First-principles data

Compound; Case; Method; Remark; ⁶⁷Zn NMR quadrupolar coupling parameter C_Q [MHz]; Electric field gradient asymmetry parameter
low-density non-crystalline InGaZnO4 (mass density 5.53 g/cm³); "Zn atom (bonded to 4 O; to 5 O without the defect; 2.41 Å from the defect) at an O vacancy (charge 0; the missing O was bonded to 2 In and 2 Zn; nearest metals In at 1.6 Å, In at 1.9 Å, Zn at 2.4 Å, Zn at 3.1 Å and Ga at 3.6 Å)"; DFT (r2SCAN); "such values missed their lab check; a learned potential made the glass"; -16.5; 0.23